In₆Ni₄Y(101̄1) surface [P6̄m2, No. 187], without spin polarization; r²SCAN; specific surface energy 1.07 J/m²
Mo₂Ti₂C₃(001) surface [C2/m, No. 12]; r²SCAN; specific surface energy 2.58 J/m²
Sn₃Ag₄Se₈(022̄1) surface [R3̄m, No. 166]; r2SCAN+rVV10; specific surface energy 0.47 J/m²
NbNd₂KO₆(011) surface [P2₁/c, No. 14]; r²SCAN; specific surface energy 0.84 J/m²
Rh₃ScB(211) surface [Pm3̄m, No. 221]; r2SCAN+rVV10; specific surface energy 2.75 J/m²
Ir₂CoTe₆(401̄) surface [C2/m, No. 12]; r²SCAN; specific surface energy 0.54 J/m²
Y₅Si₃N₉(001) surface [Cmce, No. 64]; r²SCAN (remark: may be polar); specific surface energy 2.09 J/m²
CuAg₂SbS₄(211) surface [I4̄2m, No. 121]; r2SCAN+rVV10; specific surface energy 0.51 J/m²
CdNaGe(011) surface [P2₁/c, No. 14]; r²SCAN; specific surface energy 0.50 J/m²
TlGd₂(112̄0) surface [P6₃/mmc, No. 194]; r²SCAN; specific surface energy 0.90 J/m²
La₂Ba₂Se₅(010) surface [Cmce, No. 64]; r2SCAN+rVV10; specific surface energy 0.71 J/m²
GaInHgS₄(211) surface [I4̄, No. 82]; r²SCAN (remark: perhaps lowered by a distortion); specific surface energy 0.44 J/m²
AlCu₇(111) surface [Fm3̄m, No. 225]; r²SCAN; specific surface energy 1.54 J/m²
Bi2W2O9 [Pbcn], (310) surface; r²SCAN; specific surface energy 0.62 J/m²
La(HCO₂)₃(112̄0) surface [R3m, No. 160]; r2SCAN+rVV10; specific surface energy 0.39 J/m²
Bi2SeS5 [Cmcm], (100) surface; r2SCAN+rVV10 (remark: perhaps lowered by a distortion); specific surface energy 0.20 J/m²
Cd₂KSb₂(100) surface [P4/nmm, No. 129]; r2SCAN+rVV10; specific surface energy 0.46 J/m²
MgAg₂SiS₄(211) surface [I4̄, No. 82]; r²SCAN; specific surface energy 0.52 J/m²
SnEr₂Te(100) surface [I4₁/amd, No. 141]; r2SCAN+rVV10; specific surface energy 0.77 J/m²
Bi-II(010) surface; r2SCAN+rVV10 (remark: perhaps lowered by a distortion); specific surface energy 0.43 J/m² [observed: Bi (phase not stated): mean surface energy 0.55 J/m² (523 K)]
MgSrO₂(101) surface [Pnma, No. 62]; r²SCAN; specific surface energy 1.15 J/m²
orthorhombic ZrSrO₃(001) surface [Pnma, No. 62]; r2SCAN+rVV10; specific surface energy 1.50 J/m²
Zn₁₆Cu₇Hf₆(111) surface [Fm3̄m, No. 225]; r²SCAN; specific surface energy 1.67 J/m²
AlCr₄(231) surface [I4/m, No. 87]; r²SCAN; specific surface energy 2.58 J/m²